Computed values

When the reaction SiMe2(NMe2)2 → C6H17N2Si* + H* (by C-H scission; SiMe2(NMe2)2 = bis(dimethylamino)dimethylsilane) on clean Mo(110) (in-plane cell area 1.12 nm²) is calculated with optB88-vdW//r2SCAN+rVV10 (remark: r2SCAN+rVV10 missed its lab check on barriers; crowded by its periodic images), the activation barrier (from the adsorbed state) is 0.23 eV.

We ran r2SCAN+rVV10 on a Si atom (in Cl3Si; bonded to 3 Cl, and to O of the surface) of the adsorbed product of the step O-H* + SiCl4 → O-SiCl3* + HCl on hydroxylated monoclinic ZrO₂ (1̄11) facet with 4.5 μ-OH groups per nm² (adsorbed at a surface density of 0.75 × 10¹⁴ per cm²) (remark: the product may have lower forms) and found that its shortest bond length Si-Cl is 2.03 Å, its longest bond length Si-Cl is 2.09 Å, its bond length Si-O (to the surface) is 1.57 Å and its height above the adsorbate-free surface's top heavy atom is 1.5 Å.

When a surface O atom (bonded to H and Ga, and to Si of the adsorbate; donating an H bond to O; 0.2 Å above the adsorbate-free surface's top heavy atom) beside intact adsorbed trisilylamine on a-InGaZnO₄ functionalized with OH at 6.9 groups/nm² (adsorbed at a surface density of 0.86 × 10¹⁴ per cm²) is calculated with r2SCAN+rVV10 (remark: one small patch, and a learned potential made the glass; the surface is metastable, as it has a lower form; at best metastable, as a reacted form is lower), the bond length O-H is 0.99 Å, the bond length O-Ga is 1.82 Å, the bond length O-Si (to the adsorbate) is 2.00 Å and the hydrogen-bond length from H to its acceptor (donated to O) is 1.77 Å.

When the Li-vacancy pair (Liᵢ–V_Si) in diamond cubic Si (charge +1, spin 1, about Cs symmetry, nucleus: Si with 4 Si at 2.35 to 2.36 Å, 3.65 Å from the atom with the most spin, mean of 2 alike) is calculated with DD-PBE0 on HSE06 geometries (remark: the isotropic part lacks core polarization), the isotropic ²⁹Si hyperfine coupling a is -6.98 MHz and the axial ²⁹Si hyperfine coupling b (A∥ = a + 2b) is -2.20 MHz.